gas-phase encounter complex of HfCl₄ and SiF(OSiH₃)₃ leading to HfCl₃F and SiCl(OSiH₃)₃, singlet; second reactant: a molecular model of a fluoride; surface modeled: silica by PBE0-D3(BJ)//ωB97X-D3(BJ) (remark: not checked against measurements) => relative enthalpy at 298 K (vs. separated reactants) -42.4 kJ/mol
pre-reaction complex of the gas-phase addition WOF₄ + SiH₂Cl₂ → W(SiH₂ClO)ClF₄, singlet by PW6B95-D3(BJ)//ωB97X-D3(BJ) (remark: not checked against measurements) => relative enthalpy at 298 K (vs. separated reactants) -28.8 kJ/mol
the reactant complex of the gas-phase reaction Ru(C2H5)Cp(CO)2 + C6H5OH → Ru(OC6H5)(C2H5)(CO)2 + CpH, singlet; second reactant: a molecular model of a phenolic hydroxyl; surface modeled: an oxidised carbon mask, or a resist by PBE0-D3(BJ)//ωB97X-D3(BJ) (remark: not checked against measurements) => relative enthalpy at 298 K (vs. separated reactants) -29.2 kJ/mol
initial complex formed between Ga(C₂H₅)₃ and N₂H₄ in the gas phase before protolytic cleavage to Ga(NH₂NH)(C₂H₅)₂ and C₂H₆, singlet by PW6B95-D3(BJ)//ωB97X-D3(BJ) (remark: not checked against measurements) => relative enthalpy at 298 K (vs. separated reactants) -74.1 kJ/mol
product complex of the gas-phase reaction Hf(N(CH3)2)4 + SiH3NHSiH3 → Hf(N(SiH3)2)(N(CH3)2)3 + HN(CH3)2, singlet; second reactant: a molecular model of an imide bridge; surface modeled: silicon nitride by ωB97M-V//ωB97X-D3(BJ) (remark: not checked against measurements) => relative enthalpy at 298 K (vs. separated reactants) -107.0 kJ/mol
reactant complex of the gas-phase abstraction Rh(cod)Cp + OH → Rh(cyclo[CH2CH2CHCHCH2CHCHCH])Cp + H2O, doublet; cod: 1,5-cyclooctadiene by PBE0-D3(BJ)//ωB97X-D3(BJ) (remark: not checked against measurements) => relative enthalpy at 298 K (vs. separated reactants) -58.0 kJ/mol
reactant complex for gas-phase oxidative addition of NH₃ to IrCl(CO)₃ to give IrH(NH₂)Cl(CO)₃, singlet by ωB97M-V//ωB97X-D3(BJ) (remark: not checked against measurements) => relative enthalpy at 298 K (vs. separated reactants) -19.8 kJ/mol
intermediate in the gas-phase ligand-exchange reaction ZrCl₄ + Al(C₂H₅)₃ → Zr(C₂H₅)Cl₃ + Al(C₂H₅)₂Cl, singlet, with both the old and the new bonds by r2SCAN-D4//ωB97X-D3(BJ) (remark: not checked against measurements) => relative enthalpy at 298 K (vs. separated reactants) -82.5 kJ/mol
gas-phase encounter complex of CH₃CH₂SH and Si(OH)(OSiH₃)₃ leading to H₂O and Si(OSiH₃)₃(SCH₂CH₃), singlet; second reactant: a molecular model of a lone silanol; surface modeled: silica by PW6B95-D3(BJ)//ωB97X-D3(BJ) (remark: not checked against measurements) => relative enthalpy at 298 K (vs. separated reactants) -29.7 kJ/mol
the reactant complex of the gas-phase insertion BBr3 + SiH2 → BBr2SiH2Br, singlet by ωB97M-V//ωB97X-D3(BJ) (remark: not checked against measurements) => relative enthalpy at 298 K (vs. separated reactants) -93.4 kJ/mol
prereaction adduct in the vapor-phase silylation YCl₃ + Si₂H₆ → Y(SiH₃)Cl₂ + SiH₃Cl, singlet by PBE0-D3(BJ)//ωB97X-D3(BJ) (remark: not checked against measurements) => relative enthalpy at 298 K (vs. separated reactants) -46.0 kJ/mol
reactant complex of the gas-phase reaction Ru(EtCp)2 + Si(OH)(NH2)3 → Ru(OSi(NH2)3)(EtCp) + EtCpH, singlet; second reactant: a molecular model of a silanol on nitride; surface modeled: silicon nitride; EtCpH: 1-ethylcyclopentadiene by ωB97M-V//ωB97X-D3(BJ) (remark: not checked against measurements) => relative enthalpy at 298 K (vs. separated reactants) -34.6 kJ/mol
reactant complex of the gas-phase addition Ta((CH3)3CN)(N(CH3)2)3 + CH3OH → Ta((CH3)3CNH)(N(CH3)2)3(CH3O), singlet by PBE0-D3(BJ)//ωB97X-D3(BJ) (remark: not checked against measurements) => relative enthalpy at 298 K (vs. separated reactants) -29.2 kJ/mol
post-reaction complex for the gas-phase ligand metathesis TaF₅ + Al(CH₃)₃ → Ta(CH₃)F₄ + Al(CH₃)₂F, singlet by r2SCAN-D4//ωB97X-D3(BJ) (remark: not checked against measurements) => relative enthalpy at 298 K (vs. separated reactants) -138.6 kJ/mol
reactant complex of the gas-phase protolysis MoH2Cp2 + HI → MoH2CpI + CpH, singlet by PBE0-D3(BJ)//ωB97X-D3(BJ) (remark: not checked against measurements) => relative enthalpy at 298 K (vs. separated reactants) -38.4 kJ/mol
gas-phase pre-insertion complex of TiF₄ and SiF₂ leading to Ti(SiF₃)F₃, singlet by PBE0-D3(BJ)//ωB97X-D3(BJ) (remark: not checked against measurements) => relative enthalpy at 298 K (vs. separated reactants) -21.2 kJ/mol
reactant complex of the gas-phase reaction Al(CH3CH(CH3)O)(CH3)2 + Si(OH)2(OSiH3)2 → Al(OSi(OH)(OSiH3)2)(CH3CH(CH3)O)(CH3) + CH4, singlet; second reactant: a molecular model of a geminal silanol; surface modeled: silica by PBE0-D3(BJ)//ωB97X-D3(BJ) (remark: not checked against measurements) => relative enthalpy at 298 K (vs. separated reactants) -104.1 kJ/mol
the product complex of the gas-phase ligand exchange MoCl5 + AlH3 → MoHCl4 + AlH2Cl, doublet by PBE0-D3(BJ)//ωB97X-D3(BJ) (ωB97X-V for some structures) (remark: not checked against measurements) => relative enthalpy at 298 K (vs. separated reactants) -257.5 kJ/mol
pre-reactive complex for gas-phase ligand exchange between AlF₃ and Si₂H₆ to form AlHF₂ and SiH₃SiH₂F, singlet by ωB97M-V//ωB97X-D3(BJ) (remark: not checked against measurements) => relative enthalpy at 298 K (vs. separated reactants) -39.3 kJ/mol
intermediate complex in the gas-phase addition reaction of WOCl₄ with BCl₃ giving W(BCl₂O)Cl₅, singlet, with both the old and the new bonds by PW6B95-D3(BJ)//ωB97X-D3(BJ) (remark: not checked against measurements) => relative enthalpy at 298 K (vs. separated reactants) 1.1 kJ/mol
an intermediate of the gas-phase ligand exchange IrCl3 + Al(CH3)3 → Ir(CH3)Cl2 + Al(CH3)2Cl, triplet, with both the old and the new bonds, off the path by ωB97M-V//ωB97X-D3(BJ) (remark: not checked against measurements; strong spin-orbit coupling is left out) => relative enthalpy at 298 K (vs. separated reactants) -182.8 kJ/mol
product complex (PC) for the abstraction GaF₃(g) + H(g) → GaF₂(g) + HF(g), doublet by PW6B95-D3(BJ)//ωB97X-D3(BJ) (remark: not checked against measurements) => relative enthalpy at 298 K (vs. separated reactants) -93.9 kJ/mol
the reactant complex of the gas-phase ligand exchange IrF6 + BCl3 → IrClF5 + BCl2F, quartet by PW6B95-D3(BJ)//ωB97X-D3(BJ) (remark: not checked against measurements; strong spin-orbit coupling is left out) => relative enthalpy at 298 K (vs. separated reactants) 16.6 kJ/mol
product complex of the gas-phase silylation Ru(acac)2(CO)2 + SiH4 → Ru(SiH3)(acac)(CO)2 + Hacac, singlet; Hacac: acetylacetone (enol), acac: acetylacetonate by r2SCAN-D4//ωB97X-D3(BJ) (remark: not checked against measurements) => relative enthalpy at 298 K (vs. separated reactants) -30.2 kJ/mol
gas-phase pre-insertion complex of RhCl(PF₃)₂ and SiF₂ leading to Rh(SiClF₂)(PF₃)₂, singlet by PW6B95-D3(BJ)//ωB97X-D3(BJ) (remark: not checked against measurements) => relative enthalpy at 298 K (vs. separated reactants) -153.1 kJ/mol
an intermediate of the gas-phase ligand exchange BCl3 + AlI3 → BCl2I + AlClI2, singlet, with both the old and the new bonds by PBE0-D3(BJ)//ωB97X-D3(BJ) (remark: not checked against measurements) => relative enthalpy at 298 K (vs. separated reactants) -21.8 kJ/mol
the reactant complex of the gas-phase silylation Cu(iPr-amd) + SiH4 → Cu(SiH3) + HiPr-amd, singlet; HiPr-amd: N,N'-diisopropylacetamidine, iPr-amd: N,N'-diisopropylacetamidinate by r2SCAN-D4//ωB97X-D3(BJ) (remark: not checked against measurements) => relative enthalpy at 298 K (vs. separated reactants) -130.8 kJ/mol
the reactant complex of the gas-phase reaction Al(CH3)3 + Si(OOH)(OSiH3)3 → Al(OOSi(OSiH3)3)(CH3)2 + CH4, singlet; second reactant: a molecular model of a hydroperoxide; surface modeled: silica by r2SCAN-D4//ωB97X-D3(BJ) (remark: not checked against measurements) => relative enthalpy at 298 K (vs. separated reactants) -79.7 kJ/mol
post-reaction complex for the gas-phase ligand metathesis Ga(CH₃)₃ + Zn(C₂H₅)₂ → Ga(C₂H₅)(CH₃)₂ + Zn(C₂H₅)(CH₃), singlet by ωB97M-V//ωB97X-D3(BJ) (remark: not checked against measurements) => relative enthalpy at 298 K (vs. separated reactants) -32.2 kJ/mol
post-reaction complex for the gas-phase ligand metathesis SnCl₄ + Al(C₂H₅)₃ → Sn(C₂H₅)Cl₃ + Al(C₂H₅)₂Cl, singlet by PBE0-D3(BJ)//ωB97X-D3(BJ) (remark: not checked against measurements) => relative enthalpy at 298 K (vs. separated reactants) -177.8 kJ/mol
CH₃OH···Si(OSiH₃)₃(SCH₂CH₃) product complex formed from CH₃CH₂SH and Si(OCH₃)(OSiH₃)₃ in the gas phase, singlet; second reactant: a molecular model of a methoxy group; surface modeled: silica by PW6B95-D3(BJ)//ωB97X-D3(BJ) (remark: not checked against measurements) => relative enthalpy at 298 K (vs. separated reactants) 22.2 kJ/mol
reactant complex of the gas-phase reaction Mo(MeCp)(CO)(NO) + Si(OH)(NH2)3 → MoH(OSi(NH2)3)(MeCp)(CO)(NO), singlet; second reactant: a molecular model of a silanol on nitride; surface modeled: silicon nitride by PW6B95-D3(BJ)//ωB97X-D3(BJ) (remark: not checked against measurements) => relative enthalpy at 298 K (vs. separated reactants) -155.5 kJ/mol